SCAN run on NaCaTeI (R3m) finished: computed band gap = 3.06 eV
HSE06 run on GaLiSeS (I212121) finished: computed band gap = 3.66 eV
HSE06 run on HfZnO3 (R3c), with the lattice vectors of ZnTiO3 finished: computed band gap = 6.10 eV
HSE06 run on PbMgPAs (I212121) finished: computed band gap = 0.76 eV